{"formula": "MgBaSbF", "sg": "P4/nmm", "xc": "r2SCAN", "magnetic moment [μB/atom]": 0.0}
{"formula": "Sn2Mg2AsP3", "sg": "C2", "xc": "r²SCAN+rVV10", "magnetic moment [μB/atom]": 0.0}
{"formula": "CaVO2 (calcium vanadium oxide)", "sg": "R-3m", "case": "start: r²SCAN", "xc": "DFT (r²SCAN)", "band gap of the r2SCAN run from which G0W0 starts [eV]": 2.01}
{"formula": "FeRh6B3", "sg": "Cm", "xc": "r2SCAN", "calculated band gap [eV]": 0.0}
{"formula": "Ti3Co2Ga3 intermetallic", "sg": "P6_3/mcm", "xc": "PBEsol", "magnetic moment [μB/atom]": 0.0}
{"formula": "NiIrO4", "sg": "P2/c", "case": "double counting: following, bands: r2scan, kelvin: 600", "xc": "r²SCAN+DMFT at 600 K, paramagnetic", "paramagnet's gap by DMFT [eV]": 0.0, "lasting local moment by DMFT [μB]": 0.60, "instantaneous local moment by DMFT [μB]": 1.4}
{"formula": "WIr2 intermetallic", "sg": "Pnma", "case": "(103) surface plane", "xc": "r2SCAN", "surface energy [J/m2]": 3.2}
{"formula": "HgGeS", "sg": "P21/m", "xc": "r²SCAN+rVV10", "volume [Å³/atom]": 24}